Simulation summary

When a Se dopant on an O site (SeO) in quartz (SiO<sub>2</sub>) in P3<sub>2</sub>21, #154 (total magnetic moment 2 μB for q = +2 and 1 μB for q = +1, metastable configuration at q = +1) is calculated with hybrid DFT (HSE06) (remark: the spin is unsure; such values missed their lab check), the Franck–Condon relaxation energy in charge state +2 after a vertical transition from charge state +1 is 1.05 eV, the electron–phonon coupling strength (Huang–Rhys factor) in charge state +2, from the geometry of charge state +1 is 31, the effective vibrational quantum ħΩ at charge +2 along the generalized coordinate Q between charge states +2 and +1 is 25 meV, the Franck–Condon relaxation energy in charge state +1 after a vertical transition from charge state +2 is 1.08 eV, the electron–phonon coupling strength (Huang–Rhys factor) in charge state +1, from the geometry of charge state +2 is 33 and the effective vibrational quantum ħΩ at charge +1 along the generalized coordinate Q between charge states +2 and +1 is 25 meV. When C on Si's site next to interstitial H in β-Si3N4 in P63/m (net spin 1 μB at charge 0 and 0 μB at charge -1, in a metastable form at charge 0) is calculated with HISS (remark: it has rearranged away from the named sites; one charge is never the lowest (negative U); such values missed their lab check), the Franck–Condon relaxation energy in charge state 0 after a vertical transition from charge state -1 is 0.99 eV, the electron–phonon coupling strength (Huang–Rhys factor) in charge state 0, from the geometry of charge state -1 is 12, the effective vibrational quantum ħΩ at charge 0 along the generalized coordinate Q between charge states 0 and -1 is 76 meV, the Franck–Condon relaxation energy in charge state -1 after a vertical transition from charge state 0 is 1.04 eV, the electron–phonon coupling strength (Huang–Rhys factor) in charge state -1, from the geometry of charge state 0 is 11 and the effective vibrational quantum ħΩ at charge -1 along the generalized coordinate Q between charge states 0 and -1 is 85 meV. We ran DFT (r2SCAN) on a C dopant on an O site paired with H in an interstitial position (C<sub>O</sub>–H<sub>i</sub>) in m-HfO<sub>2</sub> (at the O site with 3 Hf neighbors (average distance 2.08 Å), spin moment 0 μB in the +3 charge state and 1 μB in the +2 charge state, with the +3 charge state in a metastable structure) (remark: it has rearranged away from the named sites; one charge is never the lowest (negative U); from an extrapolated curve; such values missed their lab check) and found that its Franck–Condon relaxation energy in charge state +2 after a vertical transition from charge state +3 is 3.72 eV. We ran hybrid DFT (HSE06) on a Si dopant on a Ga site paired with an O monovacancy (SiGa–VO) in indium gallium zinc oxide InGaZnO<sub>4</sub> in P2/m, #10 (cation-ordered cell, O site with 1 Ga + 3 In neighbours and average bond length 2.15 Å, M = 0 μB at charge +3, M = 1 μB at charge +2) (remark: one charge is never the lowest (negative U); the pair isn't bound at some charges; from an extrapolated curve; such values missed their lab check) and found that its Franck–Condon relaxation energy in charge state +2 after a vertical transition from charge state +3 is 0.64 eV and its electron–phonon coupling strength (Huang–Rhys factor) in charge state +2, from the geometry of charge state +3 is 25. When a carbon–silicon divacancy (VC–VSi) in 4H-SiC in P6<sub>3</sub>mc, #186 (hexagonal (h) Si site and quasicubic (k) C site, spin moment 2 μB (q = 0) and 1 μB (q = -1), metastable at q = -1) is calculated with HISS (remark: the spin is unsure; such values missed their lab check), the Franck–Condon relaxation energy in charge state 0 after a vertical transition from charge state -1 is 0.38 eV, the electron–phonon coupling strength (Huang–Rhys factor) in charge state 0, from the geometry of charge state -1 is 6.8, the effective vibrational quantum ħΩ at charge 0 along the generalized coordinate Q between charge states 0 and -1 is 48 meV, the Franck–Condon relaxation energy in charge state -1 after a vertical transition from charge state 0 is 0.45 eV, the electron–phonon coupling strength (Huang–Rhys factor) in charge state -1, from the geometry of charge state 0 is 6.6 and the effective vibrational quantum ħΩ at charge -1 along the generalized coordinate Q between charge states 0 and -1 is 61 meV. When a Fe substitutional (FeSi) in Si (total spin moment of 3 μB in the +1 charge state and 4 μB in the 0 charge state) is calculated with DD-r²SCAN (remark: the spin is unsure; such values missed their lab check), the Franck–Condon relaxation energy in charge state +1 after a vertical transition from charge state 0 is 0.06 eV, the electron–phonon coupling strength (Huang–Rhys factor) in charge state +1, from the geometry of charge state 0 is 3.3, the effective vibrational quantum ħΩ at charge +1 along the generalized coordinate Q between charge states +1 and 0 is 19 meV, the Franck–Condon relaxation energy in charge state 0 after a vertical transition from charge state +1 is 0.08 eV, the electron–phonon coupling strength (Huang–Rhys factor) in charge state 0, from the geometry of charge state +1 is 3.9 and the effective vibrational quantum ħΩ at charge 0 along the generalized coordinate Q between charge states +1 and 0 is 20 meV. When F on N's site next to a vacancy of Ga in wurtzite GaN in P63mc (net spin 1 μB at charge 0 and 0 μB at charge -1) is calculated with DFT (r2SCAN) (remark: such values missed their lab check), the Franck–Condon relaxation energy in charge state 0 after a vertical transition from charge state -1 is 0.34 eV, the electron–phonon coupling strength (Huang–Rhys factor) in charge state 0, from the geometry of charge state -1 is 7.7, the effective vibrational quantum ħΩ at charge 0 along the generalized coordinate Q between charge states 0 and -1 is 32 meV, the Franck–Condon relaxation energy in charge state -1 after a vertical transition from charge state 0 is 0.50 eV, the electron–phonon coupling strength (Huang–Rhys factor) in charge state -1, from the geometry of charge state 0 is 11 and the effective vibrational quantum ħΩ at charge -1 along the generalized coordinate Q between charge states 0 and -1 is 39 meV. We ran DD-r²SCAN on a Cr dopant on an Al site (CrAl) in α-Al<sub>2</sub>O<sub>3</sub> in R-3c, #167 (total spin moment of 2 μB in the +1 charge state and 3 μB in the 0 charge state) (remark: such values missed their lab check) and found that its Franck–Condon relaxation energy in charge state +1 after a vertical transition from charge state 0 is 1.18 eV, its electron–phonon coupling strength (Huang–Rhys factor) in charge state +1, from the geometry of charge state 0 is 13, its effective vibrational quantum ħΩ at charge +1 along the generalized coordinate Q between charge states +1 and 0 is 85 meV, its Franck–Condon relaxation energy in charge state 0 after a vertical transition from charge state +1 is 1.24 eV, its electron–phonon coupling strength (Huang–Rhys factor) in charge state 0, from the geometry of charge state +1 is 14 and its effective vibrational quantum ħΩ at charge 0 along the generalized coordinate Q between charge states +1 and 0 is 86 meV. When a S substitutional (SGe) in Ge (total spin moment of 1 μB in the +1 charge state and 0 μB in the 0 charge state) is calculated with HISS (remark: it has rearranged away from the named sites; such values missed their lab check), the Franck–Condon relaxation energy in charge state +1 after a vertical transition from charge state 0 is 0.55 eV and the Franck–Condon relaxation energy in charge state 0 after a vertical transition from charge state +1 is 0.25 eV.